DFT results

We ran r2SCAN+SOC on the (100) face of monoclinic Zn6S5Se in C2 (17.2 Å thick film) (remark: doubtful: it includes the strain energy of another functional's geometry) and found that its specific surface energy is 0.54 J m⁻².
When the (10-10) face of hexagonal Sc3AgAl3Ge2 (scandium silver aluminum germanide) in P-62m (5.8 Å thick film) is calculated with PBEsol, the specific surface energy is 1.33 J m⁻².
We ran r2SCAN+SOC on the (110) face of tetragonal CaMgLa2 intermetallic in P4mm (5.2 Å thick film) (remark: doubtful: it includes the strain energy of another functional's geometry) and found that its specific surface energy is 0.65 J m⁻².
When the (010) face of orthorhombic BaMgO2 (barium magnesium oxide) in Pnma (8.7 Å thick film) is calculated with rigid-ion Morse (force field) (remark: doubtful), the specific surface energy is 1.21 J m⁻².
We ran MACE-MPA-0 (machine-learned potential) on the (001) face of orthorhombic Ni2SnAs (nickel tin arsenide) in Pmmn (6.5 Å thick film) and found that its specific surface energy is 0.81 J m⁻².
When the (001) face of monoclinic Ti3Rh2Pt2 intermetallic in C2/m (12.6 Å thick film) is calculated with r2SCAN+SOC (remark: doubtful: it includes the strain energy of another functional's geometry), the specific surface energy is 2.07 J m⁻².
When the (110) face of tetragonal CoNi2Cu2Al5 intermetallic in P4mm (6.1 Å thick film) is calculated with PET-OMat-S (machine-learned potential), the specific surface energy is 1.38 J m⁻².
When the (010) face of orthorhombic AISe (12.8 Å thick film) is calculated with PBEsol, the specific surface energy is 0.30 J m⁻².
We ran HSE06 on the (010) surface of Ti3S in Cmcm (9.2 Å film) (remark: doubtful: it includes the strain energy of another functional's geometry) and found that its specific surface energy is 2.26 J m⁻².
When the (110) face of tetragonal TaV4Mo5 intermetallic in P4/mmm (8.7 Å thick film) is calculated with r2SCAN, the specific surface energy is 2.80 J m⁻².
We ran PBEsol on the (110) face of tetragonal Ti4AgZn intermetallic in P4/mmm (8.3 Å thick film) and found that its specific surface energy is 2.11 J m⁻².
When the (100) face of tetragonal Au2CuIn intermetallic in I4/mmm (8.3 Å thick film) is calculated with r2SCAN, the specific surface energy is 0.86 J m⁻².
When the (10-11) face of α-rhombohedral elemental boron (4.0 Å thick film) is calculated with LDA, the specific surface energy is 2.60 J m⁻².
When the (010) face of orthorhombic TiMo intermetallic in Pmmn (4.4 Å thick film) is calculated with r2SCAN, the specific surface energy is 2.46 J m⁻².
We ran PET-OMat-S+D3(BJ) (machine-learned potential) on the (11-20) face of rhombohedral CsLaTe2 (cesium lanthanum telluride) in R-3m (11.7 Å thick film) and found that its specific surface energy is 0.53 J m⁻².
When the (11-20) face of trigonal Ba2Rh intermetallic in P-3m1 (8.8 Å thick film) is calculated with PET-MAD-S 1.6 (machine-learned potential), the specific surface energy is 0.40 J m⁻².
We ran PBEsol on the (11-20) face of hexagonal lanthanum scandium oxide (LaScO3) in P-6m2 (8.9 Å thick film) and found that its specific surface energy is 1.71 J m⁻².
We ran HSE12 on the (100) face of tetragonal Ti2Ni2CuAl5 intermetallic in P4/mbm (17.4 Å thick film) (remark: doubtful: it includes the strain energy of another functional's geometry) and found that its specific surface energy is 2.07 J m⁻².
We ran SevenNet-0 (machine-learned potential) on the (110) surface of Zr3GeO in Cmcm (6.7 Å film) and found that its specific surface energy is 1.43 J m⁻².
When the (010) face of triclinic InSb2Se in P-1 (20.9 Å thick film) is calculated with MS-PBEl (remark: doubtful: it includes the strain energy of another functional's geometry), the specific surface energy is -0.01 J m⁻².
When the (110) face of monoclinic CaMgAuIn intermetallic in C2/m (4.1 Å thick film) is calculated with r2SCAN+SOC, the specific surface energy is 0.88 J m⁻².
When the (010) face of MnP-type tungsten monophosphide in Pnma (9.7 Å thick film) is calculated with PBEsol, the specific surface energy is 2.31 J m⁻².
When the (11-20) face of hexagonal Mo2CSi in P-6m2 (5.9 Å thick film) is calculated with HISS (remark: doubtful: it includes the strain energy of another functional's geometry), the specific surface energy is 2.61 J m⁻².
We ran BEEF-vdW on the (10-11) face of rhombohedral Ir3Cu2 intermetallic in R-3m (4.6 Å thick film) (remark: doubtful: it includes the strain energy of another functional's geometry) and found that its specific surface energy is 2.39 J m⁻².
When the (110) surface of Sc3NiZn2 in P4/mmm (6.8 Å film) is calculated with HISS (remark: doubtful: it includes the strain energy of another functional's geometry), the specific surface energy is 1.48 J m⁻².
When the (001) face of monoclinic IrPtGe2 (iridium platinum germanide) in P2_1/m (6.2 Å thick film) is calculated with r2SCAN, the specific surface energy is 1.42 J m⁻².
We ran r2SCAN on the (11-20) surface of Fe2Co in P-3m1 (7.9 Å film) and found that its specific surface energy is 2.67 J m⁻².
When the (110) surface of CrRh8 in I4/mmm (11.3 Å film) is calculated with mBEEF (remark: doubtful: it includes the strain energy of another functional's geometry), the specific surface energy is 2.33 J m⁻².
We ran PBEsol on the (110) surface of Ga in Cmcm (10.5 Å film) and found that its specific surface energy is 0.60 J m⁻². When Ga (Cmce) is measured, the mean surface energy is 0.77 J/m² (293 K).
When the (10-10) face of hexagonal Zr3Au3Cu2 intermetallic in P-62m (5.9 Å thick film) is calculated with r2SCAN+D3(BJ)-ATM, the specific surface energy is 2.25 J m⁻².
We ran BLYP on the (101) face of tetragonal Nb2Co2In intermetallic in P4/mbm (4.2 Å thick film) (remark: doubtful: it includes the strain energy of another functional's geometry) and found that its specific surface energy is 1.50 J m⁻².
We ran HSE06 on the (100) surface of Zr4IrGa in I422 (13.2 Å film) (remark: doubtful: it includes the strain energy of another functional's geometry) and found that its specific surface energy is 2.01 J m⁻².